Calculated properties

RS-DDH gives ordered CsCl₀.₇₅Br₀.₂₅ (Pm3̄m, no. 221) a computed largest energy gap near the Fermi level of 7.685 eV and a computed HOMO-LUMO gap of 7.685 eV.

LDA gives a Si atom occupying a Ga lattice site in GaAl₂BAs₄ (R3m, no. 160) (1 of 4 replaced) a computed largest energy gap near the Fermi level of 0.482 eV and a computed HOMO-LUMO gap of 0.000 eV.

AM05 predicts that SrCa₈Sb₆ (R3̄, no. 148) has a computed largest energy gap near the Fermi level of 0.652 eV and a computed HOMO-LUMO gap of 0.652 eV.

HSE06 gives plumboselite (Pb₃SeO₅) a computed largest energy gap near the Fermi level of 3.578 eV and a computed HOMO-LUMO gap of 3.578 eV.

MVS gives a Si atom occupying a P lattice site in Na₂PSe₃ (Cmce, no. 64) (1 of 4 replaced) a computed largest energy gap near the Fermi level of 2.610 eV and a computed HOMO-LUMO gap of 0.000 eV.

M06-SX gives a C atom occupying a Zn lattice site in gahnite (ZnAl₂O₄) (1 of 8 replaced) a computed largest energy gap near the Fermi level of 4.648 eV and a computed HOMO-LUMO gap of 4.648 eV.

r2SCAN predicts that a F atom occupying an O lattice site (site 1 of 3) in ordered Sn₀.₂₅Ge₀.₇₅O₂ (Cmmm, no. 65) (1 of 16 replaced) has a computed largest energy gap near the Fermi level of 1.409 eV and a computed HOMO-LUMO gap of 0.000 eV.

HSE06 predicts that a neutral As-on-Fe antisite in FeAsO4 (C2) (24-atom cell) has a computed largest energy gap near the Fermi level of 3.103 eV, a computed HOMO-LUMO gap of 3.103 eV, a total magnetization of the cell of 5 Bohr magnetons and a highest spin magnetic moment among all atomic sites of 4.009 Bohr magnetons.